We ran HSE06 on (V_O + H) near the interface of amorphous SiO2 with overlying monoclinic HfO2(001) (0.6 angstroms inside the SiO2 (amorphous) from interface 1) (remark: one site in one model; the passivant doesn't stay bonded at the defect; a nearby site is lower; a lower state of another sort isn't counted; includes a wider rearrangement of the stack; not checked against measurements) and found that its binding energy (positive if bound) relative to a free H atom (Fermi level at the VBM of monoclinic HfO2) is 4.66 eV and its binding energy (positive if bound) relative to a free H atom (Fermi level at mid-gap of monoclinic HfO2) is 1.82 eV.
We ran HISS on an Si vacancy containing added H near the interface of Si3N4 with the (001) face of Si (depth in Si = 3.8 Å, relative to interface 1) (remark: one site in one model; the defect moves or rebonds away from this site; includes a wider rearrangement of the stack; a broken-symmetry spin state; not checked against measurements) and found that its binding energy referenced to a single H atom in vacuum (n-type limit with EF at the Si CBM, positive for exothermic binding) is 2.27 eV.
When B on C's site with added H near the interface of SiO2 on the polar faces of 4H-SiC (6.4 Å into the 4H-SiC from interface 1, the Si face, (0001), of 4H-SiC against SiO2) is calculated with HSE06 (remark: one site in one model; the passivant doesn't stay bonded at the defect; not checked against measurements), the Eb vs. free H atom (EF = Ec of 4H-SiC, > 0 if bound) is 0.85 eV.
When C on Ga's site with added H near the interface of Al2O3 on GaN(0001) (1.3 Å into the GaN from interface 1, the Ga face, (0001), of GaN against Al2O3) is calculated with HISS (remark: one site in one model; includes a wider rearrangement of the stack; the passivant doesn't stay bonded at the defect; not checked against measurements), the binding energy Eb referenced to an isolated H atom, positive for a bound state, with the defect charge unchanged at -2 is 4.06 eV and the binding energy relative to an isolated H atom with the Fermi level at the conduction band minimum of GaN (positive = bound) is 3.36 eV.
We ran HSE06 on an O vacancy with added H near the interface of SiO2 on Si0.75Ge0.25(001) strained to Si (0.3 Å into the Si0.75Ge0.25 from interface 1) (remark: one site in one model; not checked against measurements) and found that its binding energy Eb referenced to an isolated H atom, positive for a bound state, with the defect charge unchanged at 0 is 1.67 eV, its Eb vs. free H atom (EF = EV of Si0.75Ge0.25, positive when bound) is 2.24 eV, its Eb vs. free H atom (EF = Ev + Eg/2 in Si0.75Ge0.25, > 0 if bound) is 1.78 eV and its binding energy relative to an isolated H atom with the Fermi level at the conduction band minimum of Si0.75Ge0.25 (positive = bound) is 1.93 eV.
When an N dangling bond (backed by three Ga) with added H near the interface of Si3N4 on the polar faces of GaN (1.1 Å into the GaN from interface 2, the N face, (000-1), of GaN against Si3N4) is calculated with HSE06 (remark: one site in one model; a lower structure may be missing; not checked against measurements), the binding energy Eb referenced to an isolated H atom, positive for a bound state, with the defect charge unchanged at 0 is 4.90 eV, the Eb vs. free H atom (EF = EV of GaN, positive when bound) is 4.90 eV, the Eb vs. free H atom (EF = Ev + Eg/2 in GaN, > 0 if bound) is 4.67 eV and the binding energy relative to an isolated H atom with the Fermi level at the conduction band minimum of GaN (positive = bound) is 3.06 eV.
We ran HSE06 on Al vacancy with added H near the amorphous Al2O3/amorphous InGaZnO4 interface (1.8 angstroms inside the Al2O3 (amorphous) from interface 1) (remark: one site in one model; not checked against measurements) and found that its binding energy Eb referenced to an isolated H atom, positive for a bound state, with the defect charge unchanged at -1 is 4.80 eV.
We ran HISS on an Si vacancy containing added H near the interface of HfO2 with the (001) face of Si (3.1 Å below the upper HfO2/Si(001) interface (interface 1), in the Si) (remark: one site in one model; includes a wider rearrangement of the stack; its rebonding leaves an atom further out short of a bond; the passivant doesn't stay bonded at the defect; the defect moves or rebonds away from this site; its depth differs with its charge; not checked against measurements) and found that its binding energy Eb referenced to an isolated H atom, positive for a bound state, with the defect charge unchanged at +2 is 2.88 eV.
We ran r2SCAN on O vacancy with added H near the amorphous HfO2/amorphous Al2O3 interface (5.0 angstroms inside the Al2O3 (amorphous) from interface 1) (remark: one site in one model; the defect moves or rebonds away from this site; an unsure charge correction; a lower structure may be missing; the passivant doesn't stay bonded at the defect; includes a wider rearrangement of the stack; its depth differs with its charge; not checked against measurements) and found that its E_bind of H (isolated-atom reference, positive = stable against loss of the atom), EF at the amorphous HfO2 VBM is 4.52 eV and its H binding energy with EF at midgap of a-HfO2 (free-atom reference, positive = bound) is 2.30 eV.
We ran r2SCAN on near-interface N_O plus H in an a-Al2O3/a-InGaZn4O7 stack (2.2 angstroms inside the InGaZn4O7 (amorphous) from interface 1) (remark: one site in one model; includes a wider rearrangement of the stack; the passivant doesn't stay bonded at the defect; an unsure charge correction; its depth differs with its charge; not checked against measurements) and found that its E_bind of H (isolated-atom reference, positive = stable against loss of the atom), EF at the amorphous InGaZn4O7 VBM is 3.98 eV.